r²SCAN+U run on KMn2O7Ti2 (Imm2) finished: calculated VBM–CBM gap = 0.00 eV
HSE06 run on CuNaO8Re2 (C2/m) finished: calculated VBM–CBM gap = 2.15 eV
r²SCAN run on Ga3Ni4Si (R3) finished: calculated VBM–CBM gap = 0.00 eV
r²SCAN+rVV10 run on K4AsBr (I41/amd) finished: calculated VBM–CBM gap = 0.41 eV
HSE06 run on KNaO8Re2 (C2/m) finished: calculated VBM–CBM gap = 5.83 eV
r²SCAN run on HfN2Zn (P3m1) finished: calculated VBM–CBM gap = 2.64 eV
HSE06 run on C17H13NO4 (P21) finished: calculated VBM–CBM gap = 3.54 eV
HSE06 run on B3Be2KO7 (Pmn21) finished: calculated VBM–CBM gap = 6.72 eV
HSE06 run on CaCo3O13P3 (P21/m) finished: calculated VBM–CBM gap = 2.32 eV
HSE06 run on Ba2YCu2InO7 (P4/mmm) finished: calculated VBM–CBM gap = 2.67 eV
HSE06 run on PSe3Zr3 (P21/m) finished: calculated VBM–CBM gap = 0.00 eV
HSE06 run on Br6Cs2NaSm (Fm-3m) (remark: 4f levels left out) finished: calculated VBM–CBM gap = 5.37 eV
GW (G₀W₀@r²SCAN) run on Pb2ZrTiO6 (PZT 50/50) (Cm) finished: calculated VBM–CBM gap = 4.32 eV
HSE06 run on Ba5Bi3O11 (Amm2) finished: calculated VBM–CBM gap = 0.53 eV
HSE06 run on Ba2S4Ti (P21/c) finished: calculated VBM–CBM gap = 3.21 eV
HSE06 run on Ag2Br6MnNa (R3) finished: calculated VBM–CBM gap = 0.00 eV
r²SCAN run on Hf5Zn6Zr (Immm) finished: calculated VBM–CBM gap = 0.00 eV
r²SCAN+rVV10 run on CH4EuNaO7P2 (P21/c) finished: calculated VBM–CBM gap = 0.65 eV
HSE06 run on Mg9Si5 (R32) finished: calculated VBM–CBM gap = 0.28 eV
HSE06 run on EuH8Pu2 (Immm) finished: calculated VBM–CBM gap = 0.98 eV
HSE06 run on CsMg4Mn6O15 (Im-3m) finished: calculated VBM–CBM gap = 0.00 eV
HSE06 run on MgAl3Ge3 (R-3) finished: calculated VBM–CBM gap = 0.00 eV
HSE06 run on Na3TlF6 (R-3) finished: calculated VBM–CBM gap = 5.59 eV
HSE06 run on HoPm3Rb4S8 (R-3m) (remark: 4f levels left out) finished: calculated VBM–CBM gap = 3.11 eV